Simulation summary

DFT-HSE06 gives a nearest-neighbor As(Si)–F(O) pair in low quartz (SiO2) (charge +1, spin 1/2, about C1 symmetry, nucleus: Si with 4 O at 1.59 to 1.67 Å, 3.02 Å from the atom with the most spin) (remark: this charge is never the stable one) a spin density integrated over the atom's Voronoi cell of 0.001 electrons, an integrated s spin density inside the atomic PAW sphere of -0.001 electrons, an atomic p spin population ρp (PAW sphere) of -0.001 electrons and a Nd↑ − Nd↓ in the atom's PAW sphere of 0.001 electrons. r²SCAN on HSE06 geometries gives the point defect V(O) in tetragonal rutile SnO2 (charge +1, spin 1/2, about C2v symmetry, nucleus: Sn with 6 O at 2.05 to 2.09 Å, 4.82 Å from the atom with the most spin, mean of 4 alike) a spin density integrated over the atom's Voronoi cell of 0.002 electrons. r²SCAN on HSE06 geometries predicts that the point defect Si(Hf) in hafnium zirconium oxide HfZrO4 [#7] (polar orthorhombic phase, Hf and Zr in alternate (001) planes, charge +1, spin 1/2, about C1 symmetry, nucleus: Si with 4 O at 1.62 to 1.70 Å and 1 Zr at 2.94 Å, part of the defect, 3.3 Å from the atom with the most spin) has a spin density integrated over the atom's Voronoi cell of -0.001 electrons. PBEsol on HSE06 geometries predicts that Fe on Si's site in diamond cubic Si [Fd-3m] (charge +1, spin 3/2, about Cs symmetry, nucleus: Fe with 4 Si at 2.36 to 2.43 Å, part of the defect and with the most spin) (remark: not fully relaxed; another electronic state than HSE06's; may be spin-contaminated; not a gapped ground state in this method; sensitive to the k-mesh) has a spin density integrated over the atom's Voronoi cell of 2.750 electrons. DD-PBE0 on HSE06 geometries predicts that a vacancy of P in zinc-blende GaP [F-43m] (charge +2, spin 1/2, about C3v symmetry, nucleus: P with 4 Ga at 2.31 to 2.39 Å, 2.31 Å from the atom with the most spin, mean of 3 alike) (remark: this charge is never the stable one) has a spin density integrated over the atom's Voronoi cell of 0.016 electrons. PBEsol on HSE06 geometries gives a nearest-neighbor Ge(Si)–V(N) pair in beta-Si3N4 [#176] (charge -2, spin 1/2, on the N site with 3 Si at a mean 1.74 Å, about Cs symmetry, nucleus: Si with 4 N at 1.72 to 1.75 Å, 5.16 Å from the atom with the most spin, mean of 2 alike) a spin density integrated over the atom's Voronoi cell of 0.008 electrons. DD-PBE0 on HSE06 geometries predicts that the point defect V(Ga) in gallium arsenide GaAs (charge -2, spin 1/2, about C3v symmetry, nucleus: Ga with 4 As at 2.45 to 2.46 Å, 6.21 Å from the atom with the most spin, mean of 3 alike) (remark: sensitive to the k-mesh) has a spin density integrated over the atom's Voronoi cell of 0.008 electrons. DD-PBE0 on HSE06 geometries predicts that the point defect F(O) in m-HfO2 (charge 0, spin 1/2, on the O site with 3 Hf at a mean 2.08 Å, about C1 symmetry, nucleus: Hf with 7 O at 2.04 to 2.26 Å, 5.66 Å from the atom with the most spin) has a spin density integrated over the atom's Voronoi cell of 0.010 electrons. DFT-HSE06 predicts that the point defect P(i) in indium phosphide InP (charge 0, spin 1/2, about Cs symmetry, nucleus: P with 1 P at 2.13 Å and 3 In at 2.52 to 2.62 Å, 2.13 Å from the atom with the most spin) has a spin density integrated over the atom's Voronoi cell of 0.195 electrons, an integrated s spin density inside the atomic PAW sphere of 0.002 electrons, an atomic p spin population ρp (PAW sphere) of 0.098 electrons and a Nd↑ − Nd↓ in the atom's PAW sphere of 0.003 electrons. DD-PBE0 on HSE06 geometries predicts that Fe on In's site in bixbyite In2O3 [Ia-3] (charge 0, spin 5/2, on the In site with 6 O at a mean 2.19 Å, about C2 symmetry, nucleus: In with 6 O at 2.13 to 2.24 Å, 3.83 Å from the atom with the most spin, mean of 2 alike) has a spin density integrated over the atom's Voronoi cell of 0.003 electrons. DFT-HSE06 gives the point defect C(N) in aluminum nitride AlN (charge +1, spin 1, about C1 symmetry, nucleus: Al with 3 N at 1.86 to 1.89 Å and 1 C at 1.97 Å, 1.97 Å from the atom with the most spin) a spin density integrated over the atom's Voronoi cell of 0.007 electrons, an integrated s spin density inside the atomic PAW sphere of -0.005 electrons, an atomic p spin population ρp (PAW sphere) of -0.005 electrons and a Nd↑ − Nd↓ in the atom's PAW sphere of 0.007 electrons. PBEsol on HSE06 geometries gives a nearest-neighbor V(N)–H(i) pair in sinoite (Si2N2O) (charge -1, spin 1/2, about C1 symmetry, nucleus: Si with 1 O at 1.68 Å, 2 N at 1.78 to 1.80 Å and 1 Si at 2.52 Å, 2.69 Å from the atom with the most spin) (remark: this charge is never the stable one) a spin density integrated over the atom's Voronoi cell of 0.179 electrons. r²SCAN on HSE06 geometries predicts that a nearest-neighbor N(O)–H(i) pair in zircon-type HfSiO4 (charge +1, spin 1/2, about C1 symmetry, nucleus: Hf with 7 O at 2.04 to 2.30 Å, 1 N at 2.23 Å and 1 H at 2.55 Å, 2.23 Å from the atom with the most spin) (remark: this charge is never the stable one) has a spin density integrated over the atom's Voronoi cell of -0.010 electrons. DD-PBE0 on HSE06 geometries gives the point defect Cr(Ga) in β-Ga2O3 (charge 0, spin 3/2, on the Ga site with 6 O at a mean 2.00 Å, about Cs symmetry, nucleus: Cr with 6 O at 1.96 to 2.04 Å, part of the defect and with the most spin) a spin density integrated over the atom's Voronoi cell of 2.859 electrons. PBEsol on HSE06 geometries predicts that a nearest-neighbor Si(C)–V(C) pair in 4H-SiC [#186] (4H polytype, charge -1, spin 1/2, on the quasi-cubic site of C and the quasi-cubic site of C, about C1 symmetry, nucleus: Si with 4 C at 1.87 to 1.89 Å, 3.17 Å from the atom with the most spin) has a spin density integrated over the atom's Voronoi cell of 0.006 electrons. r²SCAN on HSE06 geometries gives a nearest-neighbor B(C)–V(C) pair in C [#227] (charge 0, spin 1/2, about Cs symmetry, nucleus: C with 4 C at 1.54 to 1.56 Å, 2.44 Å from the atom with the most spin, mean of 2 alike, the higher in isotropic coupling's size of 2 such) (remark: may be spin-contaminated) a spin density integrated over the atom's Voronoi cell of 0.030 electrons. PBEsol on HSE06 geometries gives the point defect Pt(Ga) in indium gallium zinc oxide InGaZnO4 [#10] (Ga and Zn ordered in rows, charge +2, spin 1/2, about C1 symmetry, nucleus: Pt with 5 O at 1.85 to 2.03 Å, part of the defect and with the most spin) a spin density integrated over the atom's Voronoi cell of 0.385 electrons.